Computed values

Calculations on W$_3$SiC$_4$ in P$\bar{4}$3m with PET-OMat-S (machine-learned potential) yield a bulk modulus of 235 GPa.

Calculations on ordered Sn$_{0.125}$Si$_{0.875}$C in Pm with DFT (PBE) yield a formation energy per atom of -0.1 eV atom⁻¹.

Calculations on SbAlNP in R3m with PET-MAD-S 1.6 (machine-learned potential) yield a lowest q = 0 optical phonon frequency ν$_{opt}$ (minus sign if imaginary) of 106.2 cm^-1.

With PET-OMat-S (machine-learned potential), we obtain for Ge2Sb2Te5 in Cm a formation energy per atom of -0.1 eV atom⁻¹. Experiment gives Ge2Sb2Te5 (layered tetradymite-like, P-3m1) a formation enthalpy of -96.16 kJ/mol (298 K, silver-saturated, extrapolated from 455-505 K, EMF of galvanic cells).

With DFT (PBEsol), we obtain for K$_2$Sb$_2$Al$_2$O$_7$ in P$\bar{3}$m1 (+3.6% shear strain between [1-100] and [0001]) an elastic strain energy of 0.614 meV atom⁻¹ and a tangential stress of 0.324 GPa.

Calculations on ordered Cd$_{0.5}$Zn$_{0.5}$O in R3m (-1% biaxial strain in the (11-20) plane) with DFT (PBE) yield a lowest q = 0 optical phonon frequency ν$_{opt}$ (minus sign if imaginary) of 61.94 cm^-1.

With DFT (PBE), we obtain for ordered AlP$_{0.5}$As$_{0.25}$Sb$_{0.25}$ in Cm (+3% uniaxial strain along [010]) a calculated energy gap of 0.8 eV.

Calculations on LuSi$_2$NbO$_8$ in I$\bar{4}$m2 (+3.6% biaxial strain in the (100) plane, other dimensions held) with DFT (PBEsol) yield a nearest-neighbor distance averaged over all atoms of 1.741 angstrom, a min. O–1NN distance of 1.657 angstrom and a maximum first-shell bond length around oxygen of 1.676 angstrom.

With SCAN, we obtain for a 2D form of PbSnCl$_4$ (on the lattice of PbSnBr4) a calculated minimum vertical band gap of 3.127 eV.

Calculations on CsRbFe4As4 in Cmmm with DFT (PBEsol) yield a DOS(E$_F$) of 0.907 states/eV per atom, a spin polarization near E$_F$ of -70.41 % and a maximum local spin moment of 0.904 Bohr magnetons.

Calculations on Mg$_2$C$_2$O$_3$S$_3$ in C2 with DFT (PBE) yield a reciprocal of the direction-averaged inverse hole effective mass of 3.661 m_0, a Hill shear modulus of 8.88 GPa, a Young's modulus E in the Hill approximation of 24.56 GPa, a ν$_{VRH}$ of 0.383 and a longitudinal wave velocity of the polycrystalline aggregate of 4.917 km/s.

With DFT-LDA, we obtain for a sheet of CrCl3 (+1% biaxial strain in its plane) an EA of 5.0 eV.

With r2SCAN meta-GGA, we obtain for 10H-silicon carbide in P3m1 (+3.6% uniaxial strain along [1-100]) a strain averaged over the two transverse directions of -0.436 %.

Calculations on tantalum(V) oxide (Ta$_2$O$_5$) in C2/m (started as C2/m) with MS2 (remark: doubtful: it includes the strain energy of another functional's geometry) yield a formation energy per atom of -2.8 eV atom⁻¹. Experimentally, Ta2O5 (phase not stated) has a formation enthalpy of -2091.6 kJ/mol, or -3.0969 eV/atom (298 K).

Calculations on bismuth indate (BiInO$_3$) in Pnma (+3% biaxial strain in the (001) plane) with DFT (PBE) yield a calculated minimum vertical band gap of 2.322 eV.

Calculations on tetragonal BaNi$_2$As$_2$ in I4/mmm (-2.4% uniaxial strain along [110]) with DFT (PBE) yield a DOS near E$_F$ (about ±0.2 eV) of 0.766 states/eV per atom.